Simulation summary

At the LC-ωPBE-D3(BJ)/SMD//B3LYP-D4 level, Si–O bond cleavage in Si(OH)₂F-OSiH₃ (a cluster model of SiO₂) by H₂SO₄ in aqueous solution (with 3 extra water molecules treated explicitly, 1 mol L⁻¹ preassembled etchant, via an associative pathway) (remark: this method missed its lab check) shows a ΔG(separated reactants → reactant complex) at 25 °C of 24.3 kJ/mol, a Gibbs free energy of the first transition state (Si-O bond formation) relative to the separated reactants at 25 °C of 46.8 kJ/mol, a Gibbs free energy of the first intermediate (adduct) relative to the separated reactants at 25 °C of 41.7 kJ/mol, a Gibbs free energy of the second transition state (H transfer) relative to the separated reactants at 25 °C of 66.2 kJ/mol, a G(INT2, adduct) − G(separated reactants) at 25 °C of 67.9 kJ/mol and a Gibbs free energy of TS3 (Si-O bond cleavage) relative to the separated reactants at 25 °C of 71.7 kJ/mol.